Relaxed structures from a DFT study of HCl adsorbed on Co/Si-terminated CoSi(100) precovered with 15.4 H per nm²

They can include metastable forms and reference structures, such as a clean host or a free molecule. Learned potentials proposed many of the starting structures, and made any amorphous part.

A slab (ClCo48H19Si48), relaxed in rev-vdW-DF2 with the first 48 atoms held:
116
Lattice="12.4992 0 0 -3.1248 9.3744 0 0 0 25" pbc="T T F"
Co 0 2.219 6
Co 6.25 2.219 6
Co 3.125 5.344 6
Co 9.374 5.344 6
Co 0 8.469 6
Co 6.25 8.469 6
Si 0.983 0 6.055
Si 7.232 0 6.055
Si 4.107 3.125 6.055
Si 10.357 3.125 6.055
Si 0.983 6.25 6.055
Si 7.232 6.25 6.055
Si 4.687 0.58 6.874
Si 10.937 0.58 6.874
Co 2.468 1.562 6.929
Co 8.718 1.562 6.929
Si 1.562 3.704 6.874
Si 7.812 3.704 6.874
Co -0.657 4.687 6.929
Co 5.593 4.687 6.929
Si -1.562 6.829 6.874
Si 4.687 6.829 6.874
Co 2.468 7.812 6.929
Co 8.718 7.812 6.929
Co 4.687 2.468 8.21
Co 10.937 2.468 8.21
Co 1.562 5.593 8.21
Co 7.812 5.593 8.21
Co -1.562 8.718 8.21
Co 4.687 8.718 8.21
Si 0.58 1.562 8.264
Si 6.829 1.562 8.264
Si 3.704 4.687 8.264
Si 9.954 4.687 8.264
Si 0.58 7.812 8.264
Si 6.829 7.812 8.264
Co 5.344 0 9.139
Co 11.594 0 9.139
Si 3.125 0.983 9.084
Si 9.374 0.983 9.084
Co 2.219 3.125 9.139
Co 8.469 3.125 9.139
Si 0 4.107 9.084
Si 6.25 4.107 9.084
Co -0.906 6.25 9.139
Co 5.344 6.25 9.139
Si 3.125 7.232 9.084
Si 9.374 7.232 9.084
Co -0.012 2.211 10.44
Co 6.236 2.197 10.429
Co 3.123 5.334 10.422
Co 9.377 5.338 10.414
Co 0.006 8.461 10.415
Co 6.244 8.468 10.432
Si 0.992 0.009 10.482
Si 7.24 0 10.485
Si 4.105 3.118 10.481
Si 10.36 3.144 10.479
Si 0.993 6.256 10.481
Si 7.236 6.266 10.467
Si 4.682 0.557 11.298
Si 10.931 0.572 11.306
Si 1.553 3.692 11.288
Si 7.801 3.688 11.272
Co 5.603 4.668 11.334
Si -1.567 6.823 11.271
Si 4.694 6.809 11.294
Co 8.73 7.832 11.35
Co 2.485 1.548 11.373
Co 8.746 1.551 11.363
Co -0.642 4.701 11.369
Co 2.519 7.799 11.356
Co 10.924 2.486 12.637
Co 1.62 5.587 12.644
Co 7.809 5.596 12.562
Co -1.511 8.679 12.621
Si 6.813 1.494 12.73
Co 4.707 2.463 12.663
Si 3.704 4.612 12.73
Si 0.588 7.734 12.714
Co 4.751 8.71 12.664
Si 0.553 1.502 12.762
Si 9.899 4.676 12.759
Si 6.853 7.715 12.763
Si 3.169 0.93 13.544
Si 9.404 0.945 13.549
Co 2.105 3.029 13.492
Co 8.37 3.053 13.479
Si 6.309 4.041 13.508
Si 0.038 4.072 13.519
Co 5.28 6.129 13.498
Co -0.959 6.201 13.494
Si 9.421 7.116 13.475
Si 3.2 7.155 13.529
Co 2.143 9.26 13.498
Co 8.441 9.306 13.583
H 5.097 2.929 14.131
H 11.345 2.983 14.108
H 1.99 6.046 14.122
H -1.077 9.194 14.105
H 5.112 9.167 14.14
H 0.006 0.868 14.386
H 4.394 0.318 14.69
H 10.567 0.301 14.709
H 2.499 1.99 14.676
H 8.712 2.003 14.665
H 1.322 3.548 14.71
H 7.75 3.676 14.709
H -0.7 5.141 14.656
H 5.679 5.108 14.671
H 4.472 6.618 14.709
H 8.777 8.146 14.665
H 2.529 8.201 14.667
H -0.875 6.968 14.761
H 6.057 0.878 15.566
Cl 6.431 1.399 16.724

A slab (ClCo48H19Si48), relaxed in rev-vdW-DF2 with the first 48 atoms held:
116
Lattice="12.4992 0 0 -3.1248 9.3744 0 0 0 25" pbc="T T F"
Co 0 2.219 6
Co 6.25 2.219 6
Co 3.125 5.344 6
Co 9.374 5.344 6
Co 0 8.469 6
Co 6.25 8.469 6
Si 0.983 0 6.055
Si 7.232 0 6.055
Si 4.107 3.125 6.055
Si 10.357 3.125 6.055
Si 0.983 6.25 6.055
Si 7.232 6.25 6.055
Si 4.687 0.58 6.874
Si 10.937 0.58 6.874
Co 2.468 1.562 6.929
Co 8.718 1.562 6.929
Si 1.562 3.704 6.874
Si 7.812 3.704 6.874
Co -0.657 4.687 6.929
Co 5.593 4.687 6.929
Si -1.562 6.829 6.874
Si 4.687 6.829 6.874
Co 2.468 7.812 6.929
Co 8.718 7.812 6.929
Co 4.687 2.468 8.21
Co 10.937 2.468 8.21
Co 1.562 5.593 8.21
Co 7.812 5.593 8.21
Co -1.562 8.718 8.21
Co 4.687 8.718 8.21
Si 0.58 1.562 8.264
Si 6.829 1.562 8.264
Si 3.704 4.687 8.264
Si 9.954 4.687 8.264
Si 0.58 7.812 8.264
Si 6.829 7.812 8.264
Co 5.344 0 9.139
Co 11.594 0 9.139
Si 3.125 0.983 9.084
Si 9.374 0.983 9.084
Co 2.219 3.125 9.139
Co 8.469 3.125 9.139
Si 0 4.107 9.084
Si 6.25 4.107 9.084
Co -0.906 6.25 9.139
Co 5.344 6.25 9.139
Si 3.125 7.232 9.084
Si 9.374 7.232 9.084
Co -0.001 2.209 10.422
Co 6.252 2.212 10.413
Co 3.118 5.345 10.434
Co 9.38 5.334 10.414
Co -0.015 8.45 10.43
Co 6.24 8.46 10.437
Si 7.237 0.019 10.481
Si 4.11 3.142 10.468
Si 10.368 3.13 10.482
Si 0.99 6.254 10.488
Si 7.241 6.257 10.482
Si -2.146 9.368 10.477
Si 4.68 0.569 11.268
Si 10.93 0.565 11.289
Co 2.476 1.544 11.336
Si 1.57 3.684 11.298
Si 7.809 3.697 11.271
Co 5.604 4.705 11.349
Si -1.568 6.803 11.294
Si 4.682 6.82 11.304
Co 8.737 1.575 11.367
Co -0.604 4.67 11.352
Co 2.491 7.811 11.372
Co 8.733 7.795 11.372
Co 4.683 2.469 12.564
Co 11 2.462 12.646
Co 7.861 5.55 12.62
Co 4.687 8.728 12.633
Si 0.584 1.484 12.729
Si 9.962 4.61 12.717
Co 1.624 5.588 12.666
Si 0.563 7.756 12.746
Co -1.552 8.709 12.652
Si 6.781 1.551 12.759
Si 3.726 4.592 12.762
Si 6.809 7.748 12.76
Si 3.191 0.89 13.496
Si 9.419 0.946 13.517
Co 2.166 2.999 13.512
Co 8.415 3.07 13.494
Si 0.066 4.045 13.532
Si 6.295 3.993 13.476
Co -0.989 6.139 13.482
Si 3.153 7.206 13.549
Si 9.428 7.169 13.548
Co 2.151 9.331 13.485
Co 8.361 9.275 13.492
Co 5.321 6.183 13.575
H 11.371 2.925 14.122
H 1.985 6.051 14.139
H 8.301 6.065 14.107
H -1.199 9.163 14.115
H 5.108 9.227 14.102
H 6.254 7.111 14.39
H 10.697 0.417 14.708
H 5.243 0.767 14.727
H 2.566 1.948 14.665
H 8.672 2.015 14.656
H 1.273 3.432 14.692
H 5.651 5.027 14.66
H -0.596 5.101 14.669
H -1.78 6.629 14.705
H 4.315 6.552 14.699
H 8.749 8.227 14.674
H 2.386 8.266 14.662
H 8.51 3.839 14.758
H 2.996 3.943 15.584
Cl 3.333 4.468 16.752

A slab (ClCo48H19Si48), relaxed in rev-vdW-DF2 with the first 48 atoms held:
116
Lattice="12.4992 0 0 -3.1248 9.3744 0 0 0 25" pbc="T T F"
Co 0 2.219 6
Co 6.25 2.219 6
Co 3.125 5.344 6
Co 9.374 5.344 6
Co 0 8.469 6
Co 6.25 8.469 6
Si 0.983 0 6.055
Si 7.232 0 6.055
Si 4.107 3.125 6.055
Si 10.357 3.125 6.055
Si 0.983 6.25 6.055
Si 7.232 6.25 6.055
Si 4.687 0.58 6.874
Si 10.937 0.58 6.874
Co 2.468 1.562 6.929
Co 8.718 1.562 6.929
Si 1.562 3.704 6.874
Si 7.812 3.704 6.874
Co -0.657 4.687 6.929
Co 5.593 4.687 6.929
Si -1.562 6.829 6.874
Si 4.687 6.829 6.874
Co 2.468 7.812 6.929
Co 8.718 7.812 6.929
Co 4.687 2.468 8.21
Co 10.937 2.468 8.21
Co 1.562 5.593 8.21
Co 7.812 5.593 8.21
Co -1.562 8.718 8.21
Co 4.687 8.718 8.21
Si 0.58 1.562 8.264
Si 6.829 1.562 8.264
Si 3.704 4.687 8.264
Si 9.954 4.687 8.264
Si 0.58 7.812 8.264
Si 6.829 7.812 8.264
Co 5.344 0 9.139
Co 11.594 0 9.139
Si 3.125 0.983 9.084
Si 9.374 0.983 9.084
Co 2.219 3.125 9.139
Co 8.469 3.125 9.139
Si 0 4.107 9.084
Si 6.25 4.107 9.084
Co -0.906 6.25 9.139
Co 5.344 6.25 9.139
Si 3.125 7.232 9.084
Si 9.374 7.232 9.084
Co -0.002 2.208 10.422
Co 6.251 2.211 10.415
Co 3.118 5.343 10.433
Co 9.38 5.335 10.415
Co -0.012 8.448 10.429
Co 6.238 8.461 10.439
Si 7.235 0.019 10.48
Si 4.111 3.14 10.467
Si 10.367 3.13 10.481
Si 0.991 6.251 10.483
Si 7.242 6.259 10.482
Si -2.144 9.367 10.48
Si 4.679 0.562 11.274
Si 10.927 0.567 11.289
Co 2.476 1.546 11.337
Si 1.569 3.684 11.295
Si 7.807 3.698 11.272
Co 5.606 4.706 11.348
Si -1.569 6.807 11.295
Si 4.683 6.823 11.304
Co 8.732 1.576 11.37
Co -0.604 4.673 11.352
Co 2.497 7.802 11.366
Co 8.735 7.798 11.373
Co 4.683 2.468 12.565
Co 10.995 2.465 12.644
Co 7.862 5.555 12.621
Co 4.674 8.736 12.639
Si 0.577 1.486 12.727
Si 9.96 4.612 12.712
Co 1.623 5.584 12.664
Si 0.565 7.741 12.73
Co -1.539 8.713 12.66
Si 6.773 1.549 12.762
Si 3.727 4.59 12.757
Si 6.805 7.752 12.76
Si 3.183 0.91 13.5
Si 9.414 0.947 13.519
Co 2.163 3.004 13.512
Co 8.414 3.076 13.494
Si 0.061 4.043 13.53
Si 6.295 3.993 13.476
Co -0.99 6.137 13.486
Si 3.157 7.186 13.548
Si 9.428 7.176 13.549
Co 2.118 9.297 13.49
Co 8.356 9.278 13.492
Co 5.32 6.183 13.573
H 11.362 2.924 14.122
H 1.979 6.039 14.14
H 8.301 6.071 14.107
H -1.154 9.175 14.129
H 5.095 9.232 14.11
H 6.25 7.113 14.389
H 10.695 0.421 14.709
H 4.611 0.545 14.718
H 2.548 1.964 14.669
H 8.677 2.016 14.656
H 1.274 3.444 14.691
H 5.652 5.026 14.659
H -0.601 5.095 14.67
H 4.325 6.544 14.703
H -1.793 6.621 14.706
H 2.463 8.239 14.671
H 8.752 8.237 14.675
H 8.48 3.84 14.763
H 2.999 3.944 15.585
Cl 3.338 4.462 16.756

A slab (ClCo48H19Si48), relaxed in rev-vdW-DF2 with the first 48 atoms held:
116
Lattice="12.4992 0 0 -3.1248 9.3744 0 0 0 25" pbc="T T F"
Co 0 2.219 6
Co 6.25 2.219 6
Co 3.125 5.344 6
Co 9.374 5.344 6
Co 0 8.469 6
Co 6.25 8.469 6
Si 0.983 0 6.055
Si 7.232 0 6.055
Si 4.107 3.125 6.055
Si 10.357 3.125 6.055
Si 0.983 6.25 6.055
Si 7.232 6.25 6.055
Si 4.687 0.58 6.874
Si 10.937 0.58 6.874
Co 2.468 1.562 6.929
Co 8.718 1.562 6.929
Si 1.562 3.704 6.874
Si 7.812 3.704 6.874
Co -0.657 4.687 6.929
Co 5.593 4.687 6.929
Si -1.562 6.829 6.874
Si 4.687 6.829 6.874
Co 2.468 7.812 6.929
Co 8.718 7.812 6.929
Co 4.687 2.468 8.21
Co 10.937 2.468 8.21
Co 1.562 5.593 8.21
Co 7.812 5.593 8.21
Co -1.562 8.718 8.21
Co 4.687 8.718 8.21
Si 0.58 1.562 8.264
Si 6.829 1.562 8.264
Si 3.704 4.687 8.264
Si 9.954 4.687 8.264
Si 0.58 7.812 8.264
Si 6.829 7.812 8.264
Co 5.344 0 9.139
Co 11.594 0 9.139
Si 3.125 0.983 9.084
Si 9.374 0.983 9.084
Co 2.219 3.125 9.139
Co 8.469 3.125 9.139
Si 0 4.107 9.084
Si 6.25 4.107 9.084
Co -0.906 6.25 9.139
Co 5.344 6.25 9.139
Si 3.125 7.232 9.084
Si 9.374 7.232 9.084
Co -0.001 2.208 10.422
Co 6.252 2.213 10.414
Co 3.119 5.344 10.432
Co 9.38 5.335 10.416
Co -0.014 8.447 10.428
Co 6.239 8.461 10.439
Si 7.236 0.02 10.48
Si 4.111 3.141 10.464
Si 10.368 3.131 10.482
Si 0.99 6.25 10.484
Si 7.242 6.26 10.482
Si -2.144 9.367 10.481
Si 4.677 0.562 11.272
Si 10.929 0.567 11.288
Co 2.478 1.543 11.334
Si 1.568 3.684 11.294
Si 7.808 3.698 11.274
Co 5.604 4.709 11.346
Si -1.568 6.806 11.297
Si 4.682 6.823 11.304
Co 8.731 1.578 11.371
Co -0.604 4.672 11.354
Co 2.496 7.802 11.363
Co 8.736 7.797 11.374
Co 4.683 2.471 12.558
Co 10.998 2.462 12.644
Co 7.858 5.552 12.621
Co 4.676 8.734 12.638
Si 0.58 1.489 12.729
Si 9.961 4.609 12.719
Co 1.625 5.587 12.663
Si 0.564 7.744 12.73
Co -1.539 8.716 12.663
Si 6.774 1.55 12.759
Si 3.727 4.591 12.761
Si 6.805 7.749 12.762
Si 3.185 0.92 13.508
Si 9.419 0.94 13.511
Co 2.156 3.006 13.496
Co 8.421 3.078 13.509
Si 0.073 4.038 13.534
Si 6.287 3.994 13.468
Co -0.99 6.134 13.486
Si 3.154 7.193 13.547
Si 9.43 7.174 13.55
Co 2.117 9.3 13.484
Co 8.359 9.277 13.491
Co 5.315 6.182 13.581
H 11.372 2.923 14.122
H 1.981 6.042 14.139
H 8.304 6.075 14.109
H -1.149 9.181 14.13
H 5.095 9.231 14.108
H 6.257 7.112 14.388
H 10.702 0.42 14.71
H 4.622 0.559 14.712
H 2.562 1.989 14.672
H 8.69 2.001 14.655
H 1.34 3.49 14.706
H 8.662 3.899 14.725
H 5.644 5.031 14.663
H -0.597 5.091 14.669
H 4.32 6.549 14.709
H -1.785 6.622 14.708
H 2.462 8.248 14.669
H 8.751 8.236 14.674
H 7.156 2.704 15.835
Cl 6.333 2.503 16.835
